When a single O adatom on Rh(100) is calculated with r2SCAN+rVV10 (remark: the program warned about an electronic state), the shortest adatom–Rh bond length at the global-minimum site is 2.12 Å, the z_ad − z_top(clean) at the lowest-energy site is 1.02 Å, the Bader charge in the most favourable adsorption site is -0.86 e and the abs(μ_spin) on the adatom (Hirshfeld, lowest site) is 0.00 μB.